rutile TiO2 [P4_2/mnm], Re(Ti), net spin 1 μB at charge +2 and 2 μB at charge +1, in a metastable form at charge +1
functional: HSE06 + one-dimensional multiphonon theory
remark: depends on the cell's size; from an extrapolated curve; other routes probably dominate; depends on where the coupling is taken; such values missed their lab check badly, and real capture can be far faster
electron-capture cross section of the +2 charge state at 300 K, direct multiphonon process: 1.5e-18 cm²
electron-capture cross section of the +2 charge state at 150 K, direct multiphonon process: 2e-18 cm²
electron-capture cross section of the +2 charge state at 450 K, direct multiphonon process: 1.3e-18 cm²
C_n (300 K, direct multiphonon capture, defect charge q = +2 before capture): 1.8e-11 cm³/s
activation energy of the electron capture cross-section near 300 K, charge state +2: -0.01 eV

B4 ZnO, As(Zn), net spin 0 μB at charge +3 and 1 μB at charge +2
functional: HISS + one-dimensional multiphonon theory with HSE06 coupling
remark: one charge is never the lowest (negative U); from an extrapolated curve; such values missed their lab check badly, and real capture can be far faster
electron-capture cross section of the +3 charge state at 300 K, direct multiphonon process: 4.8e-14 cm²